* Ni2AsSe2, 2D form, bilayer, parallel stacking, Se over Se: vdW-DF electronic density of states near the Fermi level (within about 0.2 eV) 0.538 states/eV per atom
* ordered Sn0.5Ge0.5Te, 2D form, double layer, interlayer rotation 180°, Sn at the Ge top site: vdW-DF2 electronic density of states near the Fermi level (within about 0.2 eV) 0.217 states/eV per atom
* In2O, 2D form, double layer, interlayer rotation 180°, In–In eclipsed across the interface: LDA (VWN) electronic density of states near the Fermi level (within about 0.2 eV) 0.112 states/eV per atom
* SnZnS2, sheet, two layers, turned 180°, S over a hollow: DFT-r2SCAN electronic density of states near the Fermi level (within about 0.2 eV) 0.253 states/eV per atom